First-principles data

PBE0@PBE run on Zn2CdS3 (#186) finished: calculated lowest direct bandgap = 3.350 eV
MACE-MPA-0 (machine-learned potential) run on NiPt7 (#10), (001) in-plane biaxial strain of -2% finished: strain energy = 14.62 meV/atom, mean in-plane normal stress in the tension-positive convention = -8.158 GPa
DFT-PBEsol run on GaIn3P4 (#25), +3% (001) biaxial strain, out-of-plane dimension fixed finished: reciprocal of the direction-averaged inverse hole effective mass = 0.089 m0, strain energy = 19.27 meV/atom, mean in-plane normal stress in the tension-positive convention = 4.079 GPa
rev-vdW-DF2 run on Pb3La (#221) finished: aggregate compressional wave velocity V_P = 2.609 km/s, transverse sound velocity v_t of the polycrystalline aggregate = 1.291 km/s, Debye temperature from elastic constants = 136.8 K
HSE06@PBE run on GeSiN2 (#160), (0001) in-plane biaxial strain of +2% finished: calculated lowest direct bandgap = 3.023 eV
DFT-r2SCAN run on HfVW2Si4 (Pmm2), on the lattice of HfTiW2Si4 finished: calculated band gap = 0.00 eV
DFT-PBE run on WS3 (#221) finished: K_0 = 95 GPa
GFN1-xTB (tight binding) run on 2H-SiC finished: structural energy difference relative to the R3m form = 21.93 meV/atom
DFT-PBE run on FeMgO3 (#148), (0001) in-plane biaxial strain of -2% finished: spin polarisation of the electronic states near the Fermi level = -100 %, max. atomic spin moment m_s = 1.597 μB, strain energy = 8.440 meV/atom, mean in-plane normal stress in the tension-positive convention = -7.176 GPa
rev-vdW-DF2 run on BP (P-6m2), +2% biaxial strain in the (0001) plane finished: cell parameter a = 3.274 Å, c-axis lattice parameter = 7.164 Å, ρ_calc = 2.087 g/cm³, ⟨d_NN⟩ = 1.890 Å, minimum first-shell distance around B = 1.890 Å, longest B–X distance (X = first-shell neighbor) = 1.890 Å [expt.: unstrained BP (sphalerite, F-43m): density = 2.97 g/cm³ (theoretical (X-ray) density)]
MACE-MPA-0+D3(BJ) (machine-learned potential) run on GeSiO4 (F-43m) finished: K_0 = 130 GPa
DFT (LDA) run on ZnPbTe2 (#166) (remark: doubtful: it includes the strain energy of another functional's geometry) finished: formation enthalpy = -0.22 eV per atom
DFT-PBE run on NbAg3S4 (#215) finished: mean atomic volume = 27.8 Å3/atom
PET-OMat-S (machine-learned potential) run on SnGeO4 (#31), (001) in-plane biaxial strain of -0.8% finished: mean atomic volume = 11.1 Å3/atom
SCAN run on WMo3S8 (#44) (remark: doubtful: it includes the strain energy of another functional's geometry) finished: formation enthalpy = -0.93 eV per atom
DFT (LDA) run on AlBN2 (#146) finished: reciprocal of the direction-averaged inverse hole effective mass = 1.397 m0